{"compound": "tetragonal BaMgZn2Al", "space_group": "I4mm, #107", "method": "r2SCAN", "Drude plasma frequency [eV]": 4.79, "v_F,rms [×10⁵ m/s]": 6.12, "product of resistivity and mean free path [×10⁻¹⁶ Ω m²]": 14.3, "smallest intraband plasma frequency [eV]": 4.47, "maximum Drude plasma frequency [eV]": 4.94, "ρλ product along the best axis [×10⁻¹⁶ Ω m²]": 13.0}
{"compound": "Sc5Au6Al", "space_group": "Immm", "method": "r2SCAN", "Drude plasma frequency [eV]": 3.57, "v_F,rms [×10⁵ m/s]": 4.15, "product of resistivity and mean free path [×10⁻¹⁶ Ω m²]": 17.6, "smallest intraband plasma frequency [eV]": 2.97, "maximum Drude plasma frequency [eV]": 4.44, "ρλ product along the best axis [×10⁻¹⁶ Ω m²]": 11.3}